## Ag (space group No. 225), Ca on Ag's site at the coherent twin boundary on (111)
r2SCAN (VASP) results
remark: this method missed its lab check
Δγ per 1% of sites (dilute random solution estimate): -0.8 mJ/m²